Simulation summary

Formula, Case, Functional, Remark, Core-level Ga 2p binding-energy shift (relative to the mean line inside the amorphous InGa3Zn2O8) [eV]
amorphous HfO2 on amorphous InGa3Zn2O8, Ga atom (bonded to 5 O at 1.85 to 2.21 Å; 6.8 Å into the amorphous InGa3Zn2O8 from the interface) in a stack, HSE06 ΔSCF, atoms' shifts narrowly missed their lab check; one small model of the interface, 0.34